A neutral platinum-on-silver antisite in Ga2AgPt2 in P4/mbm, tetragonal (30-site supercell) was studied in DFT-r2SCAN, where its mean outward relaxation of the nearest neighbours around the defect equals -0.035 Å and its largest displacement of a host atom equals 0.068 Å.
Within DFT-r2SCAN, a neutral arsenic vacancy (site 4 of 5) in Al5GaAs5Sb in Pm, monoclinic (48-site supercell) is found to have a mean outward relaxation of the nearest neighbours around the defect of -0.172 Å and a largest displacement of a host atom of 0.468 Å.
A neutral vanadium vacancy (site 1 of 4) in PtV15 in Pm-3m, cubic (32-site supercell) was studied in DFT-r2SCAN, where its mean outward relaxation of the nearest neighbours around the defect equals -0.177 Å and its largest displacement of a host atom equals 0.177 Å.
A neutral N vacancy (next to 4 Hf and 2 V) in Hf3VCN3 in Amm2 (32-atom cell) was studied in DFT-r2SCAN, where its mean outward relaxation of the nearest neighbours around the defect equals 0.049 Å and its largest displacement of a host atom equals 0.067 Å.
A neutral Au vacancy in Ba2CaAu in P4/mmm (32-atom cell) was studied in DFT-r2SCAN, where its mean outward relaxation of the nearest neighbours around the defect equals 0.058 Å and its largest displacement of a host atom equals 0.058 Å.
A neutral La vacancy (11-fold site) in La2AgGa2 in C2/m (30-atom cell) was studied in DFT-r2SCAN, where its mean outward relaxation of the nearest neighbours around the defect equals 0.010 Å and its largest displacement of a host atom equals 0.283 Å.
A neutral zinc vacancy (site 1 of 5) in InZn7Sr2 in P-4m2, tetragonal (30-site supercell) was studied in DFT-r2SCAN, where its mean outward relaxation of the nearest neighbours around the defect equals -0.045 Å and its largest displacement of a host atom equals 0.195 Å.
A neutral scandium-on-rhodium antisite (next to 7 Ga, 6 Rh and 1 Sc) in Ga5Rh6Sc in C2/m, monoclinic (36-site supercell) was studied in DFT-r2SCAN, where its mean outward relaxation of the nearest neighbours around the defect equals 0.042 Å and its largest displacement of a host atom equals 0.144 Å.